Computed values

1. Rb3Pm2AcTe6 (rubidium promethium actinium telluride) in C2/m: r2SCAN+rVV10 DOS effective mass md* of the conduction band 1.2 m_e, effective DOS Nc (T = 300 K) 3.3e+19 cm⁻³, CB1–CB2 separation 0.24 eV, hole effective mass mh* 0.65 m_e, effective hole mass for density of states calculations 1.2 m_e, effective valence band density of states (300 K) 3.2e+19 cm⁻³
2. MnTiS4 (manganese titanium sulfide) in C2/m: r2SCAN+rVV10 distance to the convex hull 27 meV/atom, cohesive energy per atom 4.58 eV/atom, ρ_calc 3.41 g/cm³
3. La2ScAg intermetallic in Imm2: r²SCAN volume 29 Å³/atom
4. Ba2FeNbO6 (barium iron niobium oxide) in P-3m1: r2SCAN+U DOS effective mass md* of the conduction band 1.4 m_e, effective DOS Nc (T = 300 K) 4.3e+19 cm⁻³, gap to the next-higher conduction band in the same spin channel 0.04 eV, energy offset to the CBM of the other spin channel 0.26 eV, hole effective mass mh* 3.9 m_e, effective hole mass for density of states calculations 3.9 m_e
5. Cu3Co4O12 (copper cobalt oxide) in Im-3: r2SCAN+U magnitude of the Co quadrupole coupling constant 9.68 MHz, highest NQR transition frequency for Co 2.07 MHz, oxygen electric field gradient (Vzz) -11.0 ×10²¹ V/m², asymmetry parameter of the electric field gradient at O 0.00, magnitude of the O quadrupole coupling constant 6.83 MHz, highest NQR transition frequency for O 2.05 MHz
6. CuAu3Al2 intermetallic in Imma: r²SCAN partial DOS of Cu 3d states at EF per eV and Cu atom 0.074, partial DOS of Au 5d states at EF per eV and Au atom 0.065, partial DOS of Al 3p states at EF per eV and Al atom 0.25
7. YbCd(OH)2Br2 in P3m1: r2SCAN+rVV10 ytterbium site moment 0.17 μ_B
8. Na3Sc(BO3)2 in P21/c: HSE calculated min. direct gap 5.56 eV, calculated band gap with SOC 5.56 eV